First-principles data

Compound & Space group & System & Method & Remark & Trap level E_t − E_v (+/−) [eV] & Trap depth E_c − E_t (+/−) [eV] \\
\hline
silver cadmium phosphide Ag2Cd3P10 & #160 & oxygen at the phosphorus position, 9b site (0.18, 0.82, 0.24) & r2SCAN with HSE06 band edges & further charges may be stable & 0.81 & 0.71 \\